GaSb/Zn0.875Mg0.125Te on InAs(110) | HSE06 with spin–orbit coupling (remark: this method failed a lab check: barrier for electrons) | electron barrier from the first layer into the second 0.538 eV
Ga₀.₅₆₂₅In₀.₄₃₇₅As/Al₀.₆₂₅In₀.₃₇₅As interface, (001) orientation, at the in-plane lattice constant of InP | HSE06 with spin–orbit coupling | electron barrier from the first layer into the second 0.671 eV | hole barrier from the first layer into the second 0.313 eV | computed first layer's gap 0.627 eV | computed second layer's gap 1.611 eV
SrTiO3/BaTiO3 on KTaO3(001) | a dielectric-dependent hybrid with spin–orbit coupling (remark: this method failed a lab check: barrier for electrons) | electron barrier from the first layer into the second -0.165 eV
GaAs/Al₀.₃₁₂₅Ga₀.₆₈₇₅As₀.₈₁₂₅P₀.₁₈₇₅ interface, (110) orientation, at the in-plane lattice constant of GaAs | HSE06 with spin–orbit coupling | electron barrier from the first layer into the second 0.287 eV | hole barrier from the first layer into the second 0.245 eV | computed first layer's gap 1.304 eV | computed second layer's gap 1.836 eV